SiOCH, modeled as methylated amorphous SiO2 with 2.8 Si-CH3 and 1.4 OH per nm², reaction BuCHCH2 → C6H12(CH3)* (in which the surface's Si-C bond parts, with what it took from the surface in brackets; BuCHCH2 = 1-hexene), 1.45 nm² slab cell, gas phase at 10 Pa by transition-state theory on optB88-vdW//r²SCAN+rVV10 (remark: r2SCAN+rVV10 missed its lab check on sticking probabilities; one patch of a glass that a learned potential made; the slab may have a lower form; with estimated vibrations) -> log10 of the rate constant of the reaction from the adsorbed state in s⁻¹ (250 °C) -22.5
β-Si3N4(0001) with mixed OH/NH termination (6.0 and 6.0 groups per nm², respectively), reaction O-[C3H9Si]* + Hf(NMe2)4 → O-Hf(NMe2)3* + [C3H9Si]NMe2 (Hf(NMe2)4 = tetrakis(dimethylamido)hafnium) at a full inhibitor layer of (dimethylamino)trimethylsilane (bound by SiMe3(NMe2) + H* → SiC3H9* + C2H7N; 2.0 per nm²), 1.50 nm² slab cell, gas phase at 10 Pa by transition-state theory on HSE06-D3(BJ)//r²SCAN+rVV10 (remark: not checked against measurements; from a constrained structure, not a true saddle; the slab has a lower form; with estimated vibrations) -> log10 of the rate constant of the reaction from the adsorbed state in s⁻¹ (250 °C) -11.8
amorphous Al2O3 surface with an OH density of 7.2 nm⁻², reaction benzaldehyde → benzaldehyde* (bound by its C and its O), 1.11 nm² slab cell, gas phase at 10 Pa by transition-state theory on ωB97M-V//r²SCAN+rVV10 (remark: r2SCAN+rVV10 missed its lab check on sticking probabilities; one patch of a glass that a learned potential made; the slab has a lower form; with estimated vibrations) -> log10 of the rate constant of the reaction from the adsorbed state in s⁻¹ (250 °C) 1.0
pristine Ru(0001), reaction HfCp(NMe2)3 → Hf(C5H5)(NMe2)2* + NMe2* (HfCp(NMe2)3 = (cyclopentadienyl)tris(dimethylamido)hafnium) at a full inhibitor layer of benzenethiol (bound by PhSH → C6H5* + S* + ½ H2; 1.9 per nm²), 1.57 nm² slab cell, gas phase at 10 Pa by transition-state theory on rev-vdW-DF2//r²SCAN+rVV10 (remark: not checked against measurements; from a constrained structure, not a true saddle; the inhibitors move aside, over an unknown barrier; with estimated vibrations) -> log10 of the rate constant of the reaction from the adsorbed state in s⁻¹ (250 °C) -9.5
amorphous HfO2 surface with an OH density of 6.7 nm⁻², reaction C6H11* + H2 → C6H12 + H* at a full inhibitor layer of 3-hexyne (bound by hexyne + H* → C6H11*; 2.5 per nm²), 1.19 nm² slab cell, gas phase at 10 Pa by transition-state theory on ωB97M-V//r²SCAN+rVV10 (remark: r2SCAN+rVV10 missed its lab check on layers' densities and losses; a higher saddle may lie on the way; one patch of a glass that a learned potential made; with estimated vibrations) -> log10 of the rate constant of the reaction from the adsorbed state in s⁻¹ (250 °C) -19.5
bare W(110), reaction [C5H14NSi]* + Zr(NMe2)4 → NMe2* + [C5H14NSi]Zr(NMe2)3* (Zr(NMe2)4 = tetrakis(dimethylamido)zirconium) at a full inhibitor layer of (dimethylamino)trimethylsilane (bound by SiMe3(NMe2) → SiC5H14N* + ½ H2; 2.0 per nm²), 1.48 nm² cell, gas at 10 Pa by transition-state theory on optB88-vdW//r²SCAN+rVV10 (remark: not checked against measurements; with estimated vibrations) -> log10 of the rate constant of the reaction from the adsorbed state in s⁻¹ (250 °C) -12.6